DFT results

| Formula | System | Functional | Remark | Result |
|---|---|---|---|---|
| monoclinic hafnium dioxide | substitutional phosphorus on the oxygen site, oxygen site having 4 hafnium neighbours, mean distance 2.20 Å, excess of spin-up over spin-down worth 0 μB at charge +5 and 1 μB at charge +4, charge +5 relaxed to a metastable form | HISS + one-dimensional multiphonon theory with HSE06 coupling | it has rearranged away from the named sites; one charge is never the lowest (negative U); an unsure charge correction; the carrier moves to other atoms on the way, and a lower barrier may exist; one vibration describes it poorly; other routes probably dominate; depends on where the coupling is taken; such values missed their lab check badly, and real capture can be far faster | direct multiphonon capture cross-section at 300 K (electron capture at charge +5) 9.6e-19 cm² |
| Si (elemental silicon) | pair made of a substitutional indium dopant and a substitutional boron dopant, μ_tot(q = 0) = 0 μB, μ_tot(q = -1) = 1 μB | HISS + one-dimensional multiphonon theory with HSE06 coupling | the spin is unsure; from an extrapolated curve; near or past the s-wave limit, so it only shows fast capture; such values missed their lab check badly, and real capture can be far faster | direct multiphonon capture cross-section at 300 K (hole capture at charge -1) 1.1e-13 cm² |